Calculated properties

Cs2NaSc3F12 (#166) / DFT-r2SCAN / energy of formation -3.9 eV/atom
SrPtV2O8 (#164) / DFT-r2SCAN / energy of formation -2.2 eV/atom
Gd5CoSb2 (#62) / r²SCAN+rVV10 / energy of formation -0.8 eV/atom
C16H30Al2N2O2 (#2) / r²SCAN+rVV10 / energy of formation -0.3 eV/atom
TlBe2VF8 (#148) / r²SCAN+U / energy of formation -3.2 eV/atom
Sc9Zr4Al11 (#65) / DFT-r2SCAN / energy of formation -0.4 eV/atom
Hf4AuGeN2 (#187) / DFT-r2SCAN / energy of formation -1.2 eV/atom
GaRh5S8 (#216) / DFT-r2SCAN / energy of formation -0.6 eV/atom
Na2SrNpO4 (#10) / DFT-r2SCAN / energy of formation -2.7 eV/atom
Fe3Ir3Si2 (#160) / DFT-r2SCAN / energy of formation -0.4 eV/atom
C18H32N4O4 (#2) / r²SCAN+rVV10 / energy of formation -0.3 eV/atom
TiRu4Si3 (Pmmm) / DFT-r2SCAN / energy of formation -0.8 eV/atom
Ba2Zn3Ge5 (#72) / DFT-r2SCAN / energy of formation -0.4 eV/atom
KMoO2(AsO4) (#62) / DFT-r2SCAN / energy of formation -1.9 eV/atom
La3Ga2Al9 (Immm) / DFT-r2SCAN / energy of formation -0.4 eV/atom
vanadium(V) oxide (#43) / DFT-r2SCAN / energy of formation -2.4 eV/atom; vs observed: V2O5 (Pmmn): formation enthalpy -373 kcal/mol, or -2.31 eV/atom (298 K)
KCoI3 (#194) / r²SCAN+U+rVV10 / energy of formation -0.8 eV/atom
Cu6Ga (#148) / DFT-r2SCAN / energy of formation 0.0 eV/atom
TiPtCuAl (#216) / DFT-r2SCAN / energy of formation -0.8 eV/atom
ScB2C (#55) / DFT-r2SCAN / energy of formation -0.7 eV/atom
YScMg4 (#216) / DFT-r2SCAN / energy of formation 0.0 eV/atom
LaPdGa2 (#166) / DFT-r2SCAN / energy of formation -0.8 eV/atom
Ca5Mg3 (P4/mmm) / DFT-r2SCAN / energy of formation -0.1 eV/atom
Mg30ZnSnO32 (#123) / DFT-r2SCAN / energy of formation -2.8 eV/atom